Simulation summary

Calculations on orthorhombic CsAs$_2$Se$_3$ (Pnma) with r2SCAN+rVV10 yield a VBM-referenced center of mass of the occupied Se 4p partial DOS of -2.11 eV. With r2SCAN+rVV10, we obtain for trigonal CsSrInBr$_6$ (P312) a VBM-referenced center of mass of the occupied Br 4p partial DOS of -0.82 eV. With r2SCAN+rVV10, we obtain for tetragonal CsTl$_2$ZnCl$_5$ (I4/mcm) a VBM-referenced center of mass of the occupied Zn 3d partial DOS of -5.76 eV, a Cl 3p electron count per atom (filled states) of 5.6 and a VBM-referenced center of mass of the occupied Cl 3p partial DOS of -1.91 eV. Calculations on CsTlGeSe2S (P-1) with r2SCAN+rVV10 yield a VBM-referenced center of mass of the occupied Ge 4s partial DOS of -9.51 eV, a Ge 4p electron count per atom (filled states) of 2.2, a Se 4p electron count per atom (filled states) of 4.6, a VBM-referenced center of mass of the occupied Se 4p partial DOS of -1.48 eV, a S 3p electron count per atom (filled states) of 4.6 and a VBM-referenced center of mass of the occupied S 3p partial DOS of -2.67 eV. With r2SCAN+rVV10, we obtain for trigonal CsCaAsI$_6$ (P312) a VBM-referenced center of mass of the occupied I 5p partial DOS of -0.97 eV. With r2SCAN+rVV10, we obtain for hexagonal Hg$_3$AsSe$_4$I (P6$_3$mc) a VBM-referenced center of mass of the occupied Se 4p partial DOS of -2.32 eV, an I 5p electron count per atom (filled states) of 5.6 and a VBM-referenced center of mass of the occupied I 5p partial DOS of -1.42 eV. Calculations on monoclinic ordered CuGaSe$_{0.5}$S$_{1.5}$ (C2) with r2SCAN meta-GGA yield a VBM-referenced center of mass of the occupied Se 4p partial DOS of -3.76 eV, a S 3p electron count per atom (filled states) of 4.7 and a VBM-referenced center of mass of the occupied S 3p partial DOS of -4.38 eV. With r2SCAN+rVV10, we obtain for In8As7P (F-43m) a VBM-referenced center of mass of the occupied As 4p partial DOS of -2.55 eV, a P 3p electron count per atom (filled states) of 3.8 and a VBM-referenced center of mass of the occupied P 3p partial DOS of -2.83 eV. Calculations on rhombohedral RbNbBr$_3$Cl$_3$ (R3m) with r2SCAN+rVV10 yield a VBM-referenced center of mass of the occupied Cl 3p partial DOS of -2.25 eV. With r2SCAN+rVV10, we obtain for orthorhombic La$_3$TiSe$_6$ (Cmc2$_1$) a VBM-referenced center of mass of the occupied Se 4p partial DOS of -3.09 eV. Calculations on trigonal YCuTe$_2$ (P3m1) with r2SCAN+rVV10 yield a VBM-referenced center of mass of the occupied Te 5p partial DOS of -3.01 eV. Calculations on monoclinic TlFe$_2$Cl$_8$ (C2/m) with r2SCAN+U+rVV10 yield a VBM-referenced center of mass of the occupied Cl 3p partial DOS of -2.46 eV. Calculations on Cu2CdGeTe3Se (Cm) with r2SCAN+rVV10 yield a VBM-referenced center of mass of the occupied Se 4p partial DOS of -3.85 eV. Calculations on trigonal Ac$_2$GeI$_2$ (P$\bar{3}$m1) with r2SCAN+rVV10 yield a VBM-referenced center of mass of the occupied Ge 4p partial DOS of -0.53 eV, an I 5p electron count per atom (filled states) of 5.2 and a VBM-referenced center of mass of the occupied I 5p partial DOS of -3.16 eV. Calculations on monoclinic CsAsSe$_2$ (P2$_1$/c) with r2SCAN+rVV10 yield a VBM-referenced center of mass of the occupied Se 4p partial DOS of -1.82 eV. Calculations on tetragonal Mg$_3$GeTe$_4$ (I$\bar{4}$2m) with r2SCAN+rVV10 yield a VBM-referenced center of mass of the occupied Te 5p partial DOS of -2.73 eV. Calculations on orthorhombic LaCuMg$_2$S$_4$ (Cmcm) with r2SCAN meta-GGA yield a VBM-referenced center of mass of the occupied S 3p partial DOS of -2.99 eV. Calculations on orthorhombic Cs$_2$Zn$_3$SiAs$_4$ (C222) with r2SCAN+rVV10 yield a VBM-referenced center of mass of the occupied As 4s partial DOS of -10.36 eV, an As 4p electron count per atom (filled states) of 4.3 and a VBM-referenced center of mass of the occupied As 4p partial DOS of -2.48 eV. Calculations on triclinic RbPaI$_2$Br$_8$ (P$\bar{1}$) with r2SCAN+rVV10 yield a VBM-referenced center of mass of the occupied I 5p partial DOS of -1.40 eV, a Br 4p electron count per atom (filled states) of 5.2 and a VBM-referenced center of mass of the occupied Br 4p partial DOS of -1.96 eV. With r2SCAN+U+rVV10, we obtain for orthorhombic K$_2$TlCuBr$_5$ (Cmc2$_1$) a VBM-referenced center of mass of the occupied Cu 3d partial DOS of -1.68 eV, a Br 4p electron count per atom (filled states) of 5.5 and a VBM-referenced center of mass of the occupied Br 4p partial DOS of -2.35 eV. With r2SCAN+rVV10, we obtain for orthorhombic CsZnScS$_3$ (Cmcm) a VBM-referenced center of mass of the occupied S 3p partial DOS of -1.98 eV. Calculations on trigonal La$_6$Al$_2$SiSe$_{14}$ (P3) with r2SCAN+rVV10 yield a VBM-referenced center of mass of the occupied Se 4p partial DOS of -2.13 eV. Calculations on monoclinic K$_3$NpSe$_4$ (P2/c) with r2SCAN+rVV10 yield a VBM-referenced center of mass of the occupied Se 4p partial DOS of -1.33 eV. With r2SCAN+rVV10, we obtain for monoclinic PbRuCl$_6$ (C2/m) a VBM-referenced center of mass of the occupied Cl 3p partial DOS of -2.76 eV.